{"formula": "free-standing rutile (P42/mnm) TiO₂(110) slab with 6 cation layers", "case": "Sr-doped on Ti sites in a 2×1 cell, 1 Sr and 1 O vacancy per 38 Å² cell, bare, dopants in the middle layers", "xc": "r2SCAN on r2SCAN+rVV10 geometries", "remark": "not checked against measurements", "solution energy (taking up rock-salt SrO and giving off rutile TiO2) [eV per Sr]": 1.017, "magnitude of the change in the vacuum-level step ΔE_vac due to doping [eV]": 0.53}
{"formula": "m-ZrO₂ (001) slab in vacuum (P21/c, 6 cation layers)", "case": "2×1 in-plane supercell, bare slab, 1 Sr replacing Zr plus 1 O vacancy in a 54 Å² cell, dopants in the topmost cation layer", "xc": "PBEsol on r2SCAN+rVV10 geometries", "remark": "not checked against measurements", "E_sol (from rock-salt SrO, releasing m-ZrO₂) [eV per Sr]": -1.040, "doping-induced change in the vacuum level difference (dopant-side surface minus opposite surface) [eV]": -1.69}